Computed values

We ran HSE06 on a PtNi$_{2}$F$_{8}$(001) slab in No. 12 (12.5 Å thick film) (remark: not the ground state) and found that its calculated E$_{g}$ is 4.24 eV.
We ran PBEsol+SOC on a GaCoRuGe(110) slab in No. 216 (4.2 Å thick film) and found that its calculated E$_{g}$ is 0.00 eV.
We ran GAM on a Sc$_{2}$S$_{2}$Se(100) slab in No. 71 (7.4 Å thick film) and found that its calculated E$_{g}$ is 1.32 eV.
When a GaAgMgBa(11$\bar{2}$0) slab in No. 160 (4.7 Å thick film) is calculated with HSE03+SOC, the calculated E$_{g}$ is 0.00 eV.